Simulation summary

Compound & Space group & Case & Theory & Result \\
\hline
PaBO4 & No. 141 & temperature: 300 & Boltzmann equation in r2SCAN & isotropic average of the lattice thermal conductivity at 300 K at the r2SCAN level 12.5 W m-1 K-1; minimum over directions of the lattice thermal conductivity κl at 300 K from r2SCAN Boltzmann transport 11.19 W m-1 K-1; lattice thermal conductivity anisotropy ratio κ_max/κ_min at 300 K (BTE, r2SCAN) 1.34; average phonon broadening relative to mode frequency at 300 K from the BTE with the r2SCAN functional 1.15 %; off-diagonal share of the lattice thermal conductivity at 300 K from r2SCAN Boltzmann transport 3.06 % \\
Pt2In2O7 & Fd-3m & temperature: 300 & Boltzmann equation in r2SCAN & isotropic average of the lattice thermal conductivity at 300 K at the r2SCAN level 15.2 W m-1 K-1; minimum over directions of the lattice thermal conductivity κl at 300 K from r2SCAN Boltzmann transport 15.23 W m-1 K-1; lattice thermal conductivity anisotropy ratio κ_max/κ_min at 300 K (BTE, r2SCAN) 1.00; average phonon broadening relative to mode frequency at 300 K from the BTE with the r2SCAN functional 1.20 %; off-diagonal share of the lattice thermal conductivity at 300 K from r2SCAN Boltzmann transport 3.00 % \\
BeTe & F-43m & temperature: 300 & Boltzmann equation in r2SCAN & isotropic average of the lattice thermal conductivity at 300 K at the r2SCAN level 77.3 W m-1 K-1; minimum over directions of the lattice thermal conductivity κl at 300 K from r2SCAN Boltzmann transport 77.35 W m-1 K-1; lattice thermal conductivity anisotropy ratio κ_max/κ_min at 300 K (BTE, r2SCAN) 1.00; average phonon broadening relative to mode frequency at 300 K from the BTE with the r2SCAN functional 0.23 %; off-diagonal share of the lattice thermal conductivity at 300 K from r2SCAN Boltzmann transport 0.23 % \\
NaMgBrCl2 & No. 62 & temperature: 300 & Boltzmann equation in r2SCAN & isotropic average of the lattice thermal conductivity at 300 K at the r2SCAN level 1.3 W m-1 K-1; minimum over directions of the lattice thermal conductivity κl at 300 K from r2SCAN Boltzmann transport 1.22 W m-1 K-1; lattice thermal conductivity anisotropy ratio κ_max/κ_min at 300 K (BTE, r2SCAN) 1.13; average phonon broadening relative to mode frequency at 300 K from the BTE with the r2SCAN functional 5.30 %; off-diagonal share of the lattice thermal conductivity at 300 K from r2SCAN Boltzmann transport 27.00 % \\
ZnBe2S3 & No. 44 & temperature: 300 & Boltzmann equation in r2SCAN & isotropic average of the lattice thermal conductivity at 300 K at the r2SCAN level 29.3 W m-1 K-1; minimum over directions of the lattice thermal conductivity κl at 300 K from r2SCAN Boltzmann transport 25.88 W m-1 K-1; lattice thermal conductivity anisotropy ratio κ_max/κ_min at 300 K (BTE, r2SCAN) 1.36; average phonon broadening relative to mode frequency at 300 K from the BTE with the r2SCAN functional 0.60 %; off-diagonal share of the lattice thermal conductivity at 300 K from r2SCAN Boltzmann transport 0.39 % \\
NaLuF4 & No. 147 & temperature: 300 & Boltzmann equation in r2SCAN & isotropic average of the lattice thermal conductivity at 300 K at the r2SCAN level 2.17 W m-1 K-1; minimum over directions of the lattice thermal conductivity κl at 300 K from r2SCAN Boltzmann transport 2.13 W m-1 K-1; lattice thermal conductivity anisotropy ratio κ_max/κ_min at 300 K (BTE, r2SCAN) 1.06; average frequency-normalised phonon broadening at 300 K at the r2SCAN level 4.1 % \\
Ga3Al5O12 & No. 8 & temperature: 300 & Boltzmann equation in r2SCAN & isotropic average of the lattice thermal conductivity at 300 K at the r2SCAN level 18.2 W m-1 K-1; minimum over directions of the lattice thermal conductivity κl at 300 K from r2SCAN Boltzmann transport 12.89 W m-1 K-1; lattice thermal conductivity anisotropy ratio κ_max/κ_min at 300 K (BTE, r2SCAN) 2.00; average phonon broadening relative to mode frequency at 300 K from the BTE with the r2SCAN functional 1.12 %; off-diagonal share of the lattice thermal conductivity at 300 K from r2SCAN Boltzmann transport 3.22 % \\
LiBe2BO4 & Pmn21 & temperature: 300 & Boltzmann equation in r2SCAN & isotropic average of the lattice thermal conductivity at 300 K at the r2SCAN level 67.9 W m-1 K-1; minimum over directions of the lattice thermal conductivity κl at 300 K from r2SCAN Boltzmann transport 62.54 W m-1 K-1; lattice thermal conductivity anisotropy ratio κ_max/κ_min at 300 K (BTE, r2SCAN) 1.22; average phonon broadening relative to mode frequency at 300 K from the BTE with the r2SCAN functional 0.34 %; off-diagonal share of the lattice thermal conductivity at 300 K from r2SCAN Boltzmann transport 0.69 % \\